Computed values

r²SCAN gives NiFeV4O12 (space group C2/m) a modulus of elasticity in shear of 39 GPa and a modulus of elasticity of 96 GPa.

HSEsol gives Cs12 Hg11 Pb1 Sb12 Se36 (space group Cm, monoclinic) an average volume per atom of 32.4 Å³/atom.